Computed values

[r²SCAN] Bi2MgO4 [C2/m]: mean atomic volume = 15 Å^3/atom
[r2SCAN+SOC] BaAgAs [P63/mmc] (remark: The undoped crystal's own electrons and holes change the coefficient by 10 μV/K or more up to 10¹⁸ per cm³ at 600 K and up to 10¹⁹ at 900 K, and the second set's often at heavier doping and lower temperature too. Those values hang on the gap, and on giving electrons and holes the same relaxation time. r2SCAN usually makes a gap too narrow. HSE06 gives these bands a gap of 0.65 eV): intrinsic Seebeck coefficient at room temperature = -87 uV/K, intrinsic Seebeck coefficient at 600 K = 70 uV/K, intrinsic Seebeck coefficient at 900 K = 79 uV/K